r2SCAN meta-GGA run on MgPdAl2 (Fm-3m) finished: total magnetic moment per atom = 0.0 μB per atom
r2SCAN+U run on MnF3 (C2/c) finished: D_calc = 3.67 g/cm³, formation energy with respect to competing phases = -82 meV per atom [lab value: density = 3.701 g/cm³ (monoclinic, VF3 type, powder, 291 K, X-ray diffraction)]
r2SCAN+rVV10 run on LiClO2 (P42/ncm) finished: lowest optical phonon frequency = 67 cm⁻¹, highest phonon frequency at Γ with the non-analytical term correction = 862 cm⁻¹, combined spectral width of the hyperbolic regions = 175 cm⁻¹, lowest polar transverse optical phonon frequency ω_TO = 165 cm⁻¹
r2SCAN meta-GGA run on K3(N3)2Cl (P4/mmm) finished: maximum phonon frequency ω_max at the Gamma point (no NAC) = 2224 cm⁻¹, wavenumber of the most intense Raman band in the 120–400 cm⁻¹ region = 130 cm⁻¹, Raman scattering efficiency of the strongest peak in the 120–400 cm⁻¹ range = 1.2 10⁻⁹ per cm and steradian, Raman efficiency summed over all non-longitudinal modes between 120 and 400 cm⁻¹ = 1.4 10⁻⁹ per cm and steradian, Raman area ratio A_peak/A_total (strongest peak within 120–400 cm⁻¹ over full spectrum) = 0.0 %
r2SCAN+rVV10 run on NbWO5Cl (Pm) finished: D_calc = 5.20 g/cm³, formation energy with respect to competing phases = 67 meV per atom, atomisation energy per atom = 6.18 eV per atom
DFT (PBEsol) run on beta-Ge3N4 (P63/m) finished: minimum directional electron effective mass = 0.23 m_e, effective electron mass m_n* in the direction of largest mass = 0.28 m_e, DOS effective mass of electrons m_de = 0.25 m_e, vertical energy gap from the conduction band edge to the next band up = 1.31 eV, smallest splitting between the lowest and next conduction bands near the conduction band minimum = 1.21 eV, hole effective mass in the lightest direction = 1.33 m_e
r2SCAN meta-GGA run on NaNdTi2O6 (Pmn21) (remark: 4f moments left out) finished: total magnetic moment per atom = 0.0 μB per atom
r2SCAN meta-GGA run on ErMoC2 (Pnma) finished: Allen-Dynes logarithmic average frequency ω_ln calculated with the r2SCAN functional = 34.1 meV, London magnetic penetration depth of the defect-free crystal from r2SCAN = 73 nm, r2SCAN superconducting coherence length in the clean limit = 125 nm, relative width of the superconducting gap distribution on the Fermi surface (r2SCAN functional) = 30 %, r2SCAN product λ⟨ω²⟩ of EPC constant and mean square phonon frequency = 1159 meV², J_d (clean limit) = 15 MA/cm²